Calculated properties

Q: What does PBEsol on HSE06 geometries give for the complex formed by F substituting for C and vanadium substituting for Si in 4H-SiC (4H polytype, charge +1, spin 3/2, on the hexagonal site of C and the quasi-cubic site of Si, about C1 symmetry, nucleus: Si with 4 C at 1.85 to 1.89 Å, 3.08 Å from the atom with the most spin) (remark: this charge is never the stable one; a state with opposed spins is lower; the ground state is unsure; the isotropic part lacks core polarization)?
A: The isotropic ²⁹Si hyperfine coupling a is -24.8 MHz and the axial ²⁹Si hyperfine coupling b (A∥ = a + 2b) is -0.76 MHz.

Q: What does HSE06 ΔSCF give for a Si atom (bonded to 1 N at 1.75 Å and 3 C at 1.85 to 1.96 Å; 3.0 Å from the defect's centre; 2.2 Å into the 4H-SiC from the interface) at interstitial H (charge +1; 4.8 Å into the 4H-SiC from the interface) in a stack of 4H-SiC(11-20) surface covered with nitrided SiO2 (remark: atoms' shifts narrowly missed their lab check; one small model of the interface; the frozen core made Si's shifts 12% too large in test molecules)?
A: The core-level Si 2p binding-energy shift (relative to the mean line inside the 4H-SiC without the defect) is 1.55 eV.

Q: What does ωB97X-D3(BJ) give for the product complex of the gas-phase protolysis Sn(N(CH3)2)4 + HI → Sn(N(CH3)2)3I + HN(CH3)2 (singlet)?
A: The H-N distance (bond that the reaction forms) is 1.02 Å and the H-N Mayer bond order (bond that the reaction forms) is 0.95.

Task: estimate the HSE06 result for a near-interface O vacancy with added NH, for a-SiO2 on a-InGaZnO4 (1.3 Å into the amorphous InGaZnO4 from interface 1) (remark: one site in one model; the passivant doesn't stay bonded at the defect; the defect moves or rebonds away from this site).
Answer: net spin moment (charge state +5) 1 μB and largest Hirshfeld spin of one atom, on N (charge state +5) 0.55 μB

Task: estimate the r2SCAN result for the complex formed by Mg substituting for Ga and a H interstitial defect in zinc-blende GaP (charge 0, Cs symmetry, local vibrational mode: the 2nd highest of 6, a bend or wag of H across its bond to P) (remark: the cell may be too small; less sure, as it changed much with one k-point).
Answer: isotope shift of the harmonic wavenumber (D in place of the defect's H) -135.6 cm-1, harmonic H/D wavenumber ratio (D in place of the defect's H) 1.286 and isotope shift of the harmonic wavenumber (²⁶Mg in place of ²⁴Mg at the defect's Mg) -1.1 cm-1

Q: What does r2SCAN with HSE06 band edges give for Re substituting for Zr in ZrHfO4 in No. 4 (an ordered alloy) (remark: spin-orbit coupling matters here, and is left out; less sure for a partly filled d or f shell; a charge may not be stable; the host's gap may be too narrow)?
A: The transition level above valence band (-1/-2) is 4.64 eV, the transition level below conduction band (-1/-2) is 1.06 eV, the transition level above valence band (-2/-3) is 4.73 eV and the transition level below conduction band (-2/-3) is 0.97 eV.

Q: What does r2SCAN+rVV10 give for one Ar atom in amorphous MgSiO3 (at one cell's lowest site, centred 2.47 Å from the nearest atom of the undisturbed glass, closest contact Ar to O 2.74 Å, at rest) (remark: a learned potential made the glass; bonds of the glass change)?
A: The Bader charge of Ar is -0.02 e, the largest displacement of an atom of the glass is 1.39 Å, the strain energy of the glass is 0.21 eV and the strain energy that stays once the gas is removed is 0.10 eV.

Q: What does HSE06 give for H substituting for Sb in Al4Sb3As in No. 215 (an ordered alloy) (remark: spin-orbit coupling matters here, and is left out)?
A: The transition level above valence band (+2/0) is 0.34 eV and the transition level below conduction band (+2/0) is 1.09 eV.

Task: estimate the HSE06 ΔSCF on r2SCAN geometries result for the complex formed by N substituting for O and Zr substituting for Si in α-quartz SiO2 in No. 154 (charge +1, atom: N with 1 O at 1.47 Å, 1 Si at 1.72 Å and 1 Zr at 2.06 Å, part of the defect) (remark: such values missed their lab check).
Answer: core-level N 1s binding-energy shift (relative to N on O's site at charge -1) 5.35 eV

Q: What does r2SCAN give for a Ga atom (bonded to 5 O; 3.98 Å from the defect) at an O vacancy holding two H (charge +2; as one H on metal and a hydroxyl; the missing O was bonded to 2 Ga and 1 Zn; nearest metals Ga at 1.7 Å, Ga at 1.9 Å, Zn at 2.3 Å, Zn at 2.7 Å and Ga at 3.4 Å) in non-crystalline Ga-Zn oxide of metal composition Ga:Zn = 1:1 (remark: such values missed their lab check; a learned potential made the glass)?
A: The quadrupole coupling C_Q of ⁷¹Ga is -22.1 MHz and the field-gradient asymmetry η is 0.89.

Q: What does HSE06 on r2SCAN geometries give for a Zn atom (bonded to 4 O; 3.27 Å from the defect) at an O vacancy (charge 0; the missing O was bonded to 2 Ga and 1 Zn; nearest metals Ga at 1.5 Å, Ga at 1.6 Å, Zn at 3.3 Å, Ga at 3.3 Å and Ga at 3.5 Å) in non-crystalline Ga-Zn oxide of metal composition Ga:Zn = 2:1 (remark: such values missed their lab check; a learned potential made the glass)?
A: The quadrupole coupling C_Q of ⁶⁷Zn is 19.7 MHz.

Task: estimate the r2SCAN with half a core hole result for an O atom (neighbours Ga at 1.88 Å (which has 5 O), Ga at 1.88 Å (5 O), Ga at 1.97 Å (5 O)) in non-crystalline In-Ga oxide of metal composition In:Ga = 1:5 (defect-free, quenched sample 4, 1 eV broadening, energy scale calibrated to ZnO's measured peak) (remark: not checked against measurements; a learned potential made the glass).
Answer: peak cross-section of the O K-edge absorption (1st of 3 peaks) 1.37 Mb, peak cross-section of the O K-edge absorption (2nd of 3 peaks) 1.00 Mb and peak cross-section of the O K-edge absorption (3rd of 3 peaks) 0.53 Mb

Task: estimate the DD-PBE0 on HSE06 geometries result for Ni substituting for Sn in cassiterite (SnO2) (charge +1, spin 1/2, about C2v symmetry, nucleus: O with 1 Ni at 1.93 Å and 2 Sn at 2.30 Å, with the most spin).
Answer: isotropic ¹⁷O hyperfine coupling a -58.8 MHz, axial ¹⁷O hyperfine coupling b (A∥ = a + 2b) -132 MHz, quadrupole coupling eQVzz/h of ¹⁷O -12.0 MHz and net spin on the atom (in its Voronoi cell) 0.912 electrons

Q: What does harmonic transition-state theory on RPBE//rev-vdW-DF2 give for the reaction SiBrCH3* → SiCH3* + Br* on Si-terminated HfSi(210) (axes b < c < a) (remark: only an estimate, as no saddle converged)?
A: The log10 of the forward rate constant in s⁻¹ (200 °C) is 12.1, the log10 of the forward rate constant in s⁻¹ (300 °C) is 12.2, the log10 of the forward rate constant in s⁻¹ (400 °C) is 12.3 and the log10 of the backward rate constant in s⁻¹ (300 °C, per site at unit coverages) is 12.3.

Task: estimate the r2SCAN ΔSCF result for a Zn atom (neighbours O at 1.91, 1.97 and 2.03 Å; H at 1.66 Å; nearest metal Zn at 2.83 Å; 1.66 Å from the defect) at an O vacancy holding one H (charge +1; as H on metal; the missing O was bonded to 4 Zn; nearest metals Zn at 1.7 Å, Zn at 1.9 Å, Zn at 2.1 Å, Zn at 2.4 Å and Zn at 3.4 Å) in amorphous Ga-Zn oxide (Ga:Zn = 1:2) (remark: not checked against measurements; a learned potential made the glass; without the cell's charged background, about 0.2 eV higher per unit of positive charge).
Answer: core-level Zn 2p binding-energy shift (relative to its element's mean in the defect-free film) 0.52 eV

Q: What does HSE06 on r2SCAN+rVV10 geometries give for wurtzite AlN alloyed with Sr and Ge at 8.33% and 8.33% of the cation sites, respectively (stress-free, one quasi-random Al40Sr4Ge4N48 cell, uniform polarization reversal through the layered hexagonal structure) (remark: not checked against measurements)?
A: The switching barrier is 319.1 meV per formula unit.

Task: estimate the RPBE//r2SCAN+rVV10 result for the etch step (*Ge)(*Si)(*SiCl)SiCl + Cl(g) → (*Si)(*SiCl)SiCl2 + *Ge• (Cl• breaking the Si-Ge back bond, from the Si side; Ge in place of one of the site's Si neighbours) on Si(100)(2×1)-Cl, one Cl atop each dimer atom (1.18 nm² cell) (remark: r2SCAN+rVV10 missed its lab check on barriers; its electronic state is in doubt; other bonds change too; semilocal DFT tends to lower or remove radicals' barriers; the etchant has already bound at the start; the path was followed in a higher electronic state; the saddle may be that of another motion; without the halogen atom's spin-orbit coupling).
Answer: transition-state energy (relative to the separated reactants) 0.19 eV

Task: estimate the RPBE result for a perfect crystal of fcc Cu (pulled normal to (320) at 0 K with the lateral lattice held and no shear, in its smallest cell, which allows no slip, tension positive).
Answer: normal stress (at 36% strain) 16.7 GPa, normal stress (at 36.75% strain) 16.7 GPa, normal stress (at 37.5% strain) 16.7 GPa, normal stress (at 39% strain) 16.7 GPa, normal stress (at 42% strain) 16.6 GPa and normal stress (at 45% strain) 16.5 GPa

Task: estimate the rev-vdW-DF2 result for the band of the scissor of CH2 bonded to C and three Ru (2 modes per cell) at the reacting site after the step ZnEt* → Zn* + Et* (earlier: ZnEt2 dissociates at its bond to Et) on bare Ru(0001) surface (1.0 nm² cell) (remark: not checked against measurements; the product may have lower forms).
Answer: infrared intensity (per cell, field normal to the surface) 0.0 km/mol

Q: What does binary-encounter-Bethe (BEB) theory on Hartree-Fock orbitals with an ωB97M-V threshold give for gaseous Cr(C2H4)(CO)5 (name: pentacarbonyl(ethylene)chromium) (remark: not checked against measurements; its ionization threshold is unsure)?
A: The total electron-impact ionization cross section at 50 eV is 18.0 Å², the total electron-impact ionization cross section at 70 eV is 20.3 Å², the total electron-impact ionization cross section at 100 eV is 20.9 Å², the total electron-impact ionization cross section at 200 eV is 18.0 Å², the total electron-impact ionization cross section at 500 eV is 11.3 Å² and the total electron-impact ionization cross section at 1000 eV is 7.06 Å².

Task: estimate the harmonic transition-state theory on optB88-vdW//rev-vdW-DF2 result for the reaction Ir(EtCp)(CO)2* → Ir(EtCp)(CO)* + CO* on Ir(111) (remark: the same calculation in rev-vdW-DF2 missed its lab check on barriers; an adsorbate's ring lies on the surface, and has nearly left its metal).
Answer: log10 of the forward rate constant in s⁻¹ (200 °C) 11.0, log10 of the forward rate constant in s⁻¹ (300 °C) 11.3 and log10 of the forward rate constant in s⁻¹ (400 °C) 11.6

Task: estimate the HSE06 result for the complex formed by a N substitutional and a Sn substitutional in cubic diamond (C) (in its lowest form at each charge).
Answer: transition level above the valence band top at a hydrostatic volume change of -1.5% (+1/0) 3.637 eV, transition level above the valence band top at a hydrostatic volume change of +1.5% (+1/0) 3.484 eV, transition level above the valence band top at -2% biaxial strain in the (001) plane in the most favourable orientation (+1/0) 3.258 eV, transition level above the valence band top at +2% biaxial strain in the (001) plane in the most favourable orientation (+1/0) 2.966 eV, transition level above the valence band top at -1% strain under uniaxial stress along [110] in the most favourable orientation (+1/0) 3.462 eV and transition level above the valence band top at +1% strain under uniaxial stress along [110] in the most favourable orientation (+1/0) 3.345 eV

Task: estimate the LAK on r2SCAN geometries result for a Ga atom (bonded to 4 O; 2.60 Å from the defect) at interstitial H (charge -1; as a hydroxyl; nearest metals Ga at 2.4 Å, Ga at 2.5 Å, Ga at 2.6 Å, Ga at 2.6 Å and In at 2.8 Å) in non-crystalline In-Ga oxide of metal composition In:Ga = 1:2 (remark: such values missed their lab check; a learned potential made the glass; metals trap two of the electrons, and in HSE06 such forms are almost never as stable as charge +1; includes a lasting rearrangement of the glass).
Answer: quadrupole coupling C_Q of ⁷¹Ga -23.1 MHz

Task: estimate the harmonic transition-state theory on r2SCAN+rVV10//rev-vdW-DF2 result for the elementary step SiH2I2* → SiH2I* + I* on the Si-terminated (10-12) surface of TaSi2 at a preadsorbed Si coverage of 11.8 nm⁻² (1.53 nm² cell) (remark: the same calculation in rev-vdW-DF2 missed its lab check on clean surfaces' barriers).
Answer: log10 of the forward rate constant in s⁻¹ (200 °C) 8.4, log10 of the forward rate constant in s⁻¹ (300 °C) 9.1, log10 of the forward rate constant in s⁻¹ (400 °C) 9.6, log10 of the backward rate constant in s⁻¹ (300 °C, per site at unit coverages) -3.4 and log10 of the reaction probability per collision from the gas (300 °C) -2.2

Q: What does PBEsol ΔSCF on r2SCAN+rVV10 geometries give for a surface Al atom (bonded to 3 N, and to C of the adsorbate; 1.8 Å below the adsorbate-free surface's top heavy atom) beside reacted InMe3 (split into C2H6In (on Al and F) and CH3 (on Al)) on AlN(0001), with three F for every four top Al atoms (coverage 1.00 per nm²) (remark: its lab check passed, but had no case like this; the slab has an unscreened polarization field; the slab's own field lowers the top's lines by roughly 0.55 eV against the substrate's; other products may be lower)?
A: The core-level Al 2p3/2 binding-energy shift (relative to the substrate's own line) is 0.34 eV.

Q: What does HSE06-D3//r2SCAN+rVV10 give for SF6 on bare La2O3(0001) in its hexagonal polymorph (coverage 0.83 per nm², reacted: split into SF4 (on La) and 2 × F (on La), 2 S-F bonds opened) (remark: not checked against measurements; other products may be lower)?
A: The reactive adsorption energy from the gas (negative if exothermic) is -1.36 eV.

Task: estimate the TASK on r2SCAN geometries result for Zn2SnO4 (P4122) with Ti on 6.25% of the Zn sites (1.5×10²¹ cm⁻³) (periodic array of neutral dopants, site beside 6 O, at the undoped r2SCAN lattice, site symmetry 2, no spin-orbit coupling) (remark: not checked against measurements).
Answer: magnetic moment per dopant 1.14 μB, magnetic moment on Ti 0.99 μB and magnetic moment on Ti's neighbors -0.10 μB

Q: What does optB88-vdW on rev-vdW-DF2 geometries give for an ordered monolayer of the carboxylic acid C3H6O2 (R-COOH → RCOO* + H*, R = ethyl, H* on a surface anion) on bare wurtzite ZnO(10-10) (remark: this kind of calculation missed its lab check)?
A: The packing density with the lowest energy per molecule (out of 2.98, 3.98 and 4.47) is 2.98 molecules/nm².

Q: What does r2SCAN give for diffusion of the pair of substitutional Mo and a vacancy on Al sites along the (211) twin boundary in θ-CuAl2 (remark: not checked against measurements)?
A: The segregation energy from the same defect in bulk CuAl2 (negative if bound) is -0.70 eV.

Task: estimate the one-shot HSE06 on r2SCAN+rVV10 orbitals and geometries result for an isolated slab with 6 metal-atom layers built from bulk antipolar Pbca ZrO2 in the (001) orientation (indexed on a 10.1 × 5.3 × 5.1 Å cell, bare, doped with 1 Al for Zr and 1 interstitial H per 53 Å² cell, dopants in the second cation layer) (remark: the same calculation in r2SCAN+rVV10 missed its lab check; includes a lasting rearrangement of the host; includes a lasting rearrangement of the host with the dopants in the middle; includes a rearrangement of a face with the dopants in the middle).
Answer: segregation energy from the film's middle (negative if favorable) -1.234 eV per Al

Task: estimate the LAK with a full core hole on r2SCAN geometries result for an O atom (neighbours Zn at 2.06 Å (which has 4 O), In at 2.17 Å (5 O), In at 2.18 Å (6 O), In at 2.18 Å (5 O); 3.25 Å from the defect) at an O vacancy (charge 0; the missing O was bonded to 3 In and 1 Zn; nearest metals In at 1.6 Å, Zn at 1.8 Å, In at 2.0 Å, In at 2.9 Å and In at 3.7 Å) in non-crystalline In-Zn oxide of metal composition In:Zn = 2:1 (remark: such values missed their lab check; a learned potential made the glass; includes a lasting rearrangement of the glass).
Answer: shift of the onset of the O K-edge absorption (relative to the same atom without the defect) -0.32 eV and shift of the centroid of the O K-edge absorption (relative to the same atom without the defect) -0.12 eV

Q: What does r2SCAN+rVV10 give for Sn(NMe2)4 adsorbed on fluorinated bixbyite In2O3(111), with 3.4 bridging F per nm² (coverage 0.56 per nm², intact) (remark: not checked against measurements; a bond of the surface opens)?
A: The adsorption energy (negative if bound) is -2.94 eV.